DFT results

We ran ωB97M-V//ωB97X-D3(BJ) on gaseous Ge(OH)(dmamp) (name: (1-dimethylamino-2-methyl-2-propoxo)(hydroxo)germanium) (remark: the ion is at best metastable) and found that its weight of Ge-centered 4p orbitals in the rearranged anion's excess-electron orbital is 85 %, its weight of O-centered 2p orbitals in the rearranged anion's excess-electron orbital is 10 %, its excess-electron orbital weight outside the occupied shells of the isolated atoms (rearranged anion) is 5 % and its RMS radius of the excess-electron orbital in the rearranged anion is 2.2 Å.